DFT results

Q: What does r2SCAN+rVV10 give for orthorhombic S2Si (Ibam) (600 K)?
A: The phonon frequency below which 50% of the heat is carried is 146 cm-1 and the phonon frequency below which 90% of the heat is carried is 326 cm-1.

Q: What does r²SCAN give for ilmenite-type O3SiZn (R-3)?
A: The frequency of the highest polar LO mode is 918 cm-1.

Task: estimate the r2SCAN+rVV10 result for Al2Mg2Se5 (P-3m1) (600 K).
Answer: phonon frequency below which 50% of the heat is carried 63 cm-1 and phonon frequency below which 90% of the heat is carried 119 cm-1

Q: What does r²SCAN give for BaNpO4(OH)·H2O (P-1)?
A: The 1D u_rms(Ba) at 298 K is 0.105 Å, the 1D u_rms(Np) at 298 K is 0.089 Å, the 1D u_rms(O) at 298 K is 0.130 Å and the 1D u_rms(H) at 298 K is 0.204 Å.